Calculated properties

Formula, Space group, System, Theory, Calculated Eg [eV], experimental value
Mn₅Si₃, #193, -3% (0001) biaxial strain, r2SCAN, 0.00, "unstrained Mn5Si3 (P63/mcm): band gap 0 eV (metallic, no gap)"
Ga₈P₅As₂Sb, #160, -, PBEsol, 0.00, -
indium monotelluride, -, sheet, GLLB-SC, 2.30, -
Ge3SiO8, P2/m, -0.8% uniaxial strain along [001], PBE, 1.88, -
Ge₃Si₃N₈, #5, -1.5% (001) biaxial strain, HSE06@PBE, 4.61, -
Ga₃As₂Sb, #119, -, r2SCAN, 0.44, -
α-gallium(III) oxide, -, -, PBE, 2.13, "band gap 5.1 eV (α, corundum)"
GeSiO4, P21, -, GW (G₀W₀@PBE), 7.70, -